{"compound": "Hg3BeSe4", "space_group": "I-42m, tetragonal", "method": "r2SCAN+rVV10", "magnetic moment [μB per atom]": 0.00}
{"compound": "Ca2Ga2SeS4", "space_group": "P-3m1, trigonal", "method": "r2SCAN+rVV10", "magnetic moment [μB per atom]": 0.00}
{"compound": "ZrNbAg", "space_group": "P4/nmm, tetragonal", "method": "DFT-r2SCAN", "magnetic moment [μB per atom]": 0.00}
{"compound": "HfPdSi", "space_group": "Pnma, orthorhombic", "method": "DFT-r2SCAN", "magnetic moment [μB per atom]": 0.00}
{"compound": "B2 TiZn", "method": "DFT-r2SCAN", "magnetic moment [μB per atom]": 0.00}
{"compound": "cristobalite-like GeSe2", "space_group": "I-42d, tetragonal", "method": "HSE06+D3", "magnetic moment [μB per atom]": 0.00}
{"compound": "CaIn2", "space_group": "P63/mmc", "method": "DFT-r2SCAN", "magnetic moment [μB per atom]": 0.00}
{"compound": "Hf5Si3", "space_group": "P63/mcm, hexagonal", "method": "DFT-PBEsol", "magnetic moment [μB per atom]": 0.00}
{"compound": "Pd2B", "space_group": "Pnnm, orthorhombic", "method": "DFT-r2SCAN", "magnetic moment [μB per atom]": 0.00}
{"compound": "C54 TiGe2", "space_group": "Fddd, orthorhombic", "method": "DFT-r2SCAN", "magnetic moment [μB per atom]": 0.00}
{"compound": "Sc2Hf2N3", "space_group": "C2/m, monoclinic", "method": "DFT-r2SCAN", "magnetic moment [μB per atom]": 0.00}
{"compound": "Au3Zn", "space_group": "Cmce, orthorhombic", "method": "DFT-r2SCAN", "magnetic moment [μB per atom]": 0.00}
{"compound": "In2SnS", "space_group": "I-42d, tetragonal", "method": "r2SCAN+rVV10", "magnetic moment [μB per atom]": 0.00}
{"compound": "MoTeSe", "space_group": "P-3m1", "method": "r2SCAN+rVV10", "magnetic moment [μB per atom]": 0.00}
{"compound": "In2GeTe", "space_group": "I-42d, tetragonal", "method": "DFT-HSE06", "magnetic moment [μB per atom]": 0.00}
{"compound": "GaGeO3", "space_group": "Cc", "method": "DFT-r2SCAN", "magnetic moment [μB per atom]": 0.00}